Computed values

| crystal | symmetry | case | theory | density of states within about 0.2 eV of the Fermi level [states/eV per atom] |
|---|---|---|---|---|
| TaSSe | R3m | sheet, 4 layers | DFT (LDA) | 0.763 |